Computed values

1. Co2HfSi2 [I4/mmm], +2.4% biaxial strain in the (001) plane, other dimensions held: DFT-PBEsol (remark: doubtful) energy relative to the unstrained structure 20.40 meV atom⁻¹
2. InSb (indium antimonide): PBE+D4 calculated band gap 0.00 eV [expt.: band gap 0.18 eV (sphalerite, at Γ)]
3. CuS [P42/mmc], -1.6% uniaxial strain along [100]: WC calculated band gap 0.00 eV
4. ordered HgS0.5Se0.5 [P-4m2, no. 115], constrained to the Cd2SSe lattice: DFT-PBEsol single-crystal elastic constant C44 14.72 GPa, Poisson's ratio (Voigt–Reuss–Hill average) 0.413, polycrystalline P-wave velocity 3.146 km/s, shear sound speed (polycrystalline) 1.214 km/s, Debye temperature (elastic) 137.5 K
5. YLuAl2O6 [P-3m1], -1% biaxial strain in the (10-10) plane: DFT-r2SCAN volume per atom 11.4 Å3/atom
6. Ti3Ir3GeSi2 [P-6, no. 174]: SevenNet-0 (machine-learned potential) lowest zone-center optical phonon frequency (negative if imaginary) 58.29 cm⁻¹
7. MgCrF5 [C2/c, no. 15]: DFT-r2SCAN max. atomic spin moment ms 2.860 Bohr magnetons
8. InGaZnO4 (IGZO) [R3m, no. 160], [0001] axis strained uniaxially by -1%: DFT-PBEsol calculated band gap 1.18 eV [expt.: unstrained InGaZnO4 (R-3m): band gap 3.5 eV (single crystal)]
9. HgPSe2 [R-3m, no. 166]: DFT-PBE volume per atom 22.4 Å3/atom
10. In2AlAs2Sb [P3m1, no. 156]: DFT-r2SCAN volume per atom 28.7 Å3/atom
11. ScIn2GaO6 [R3, no. 146], [11-20] axis strained uniaxially by -2.4%: MACE-MPA-0+D3(BJ) (machine-learned potential) volume per atom 11.8 Å3/atom
12. LiCu4BiO4 [C2, no. 5]: MACE-MPA-0 (machine-learned potential) ΔHf -0.93 eV/atom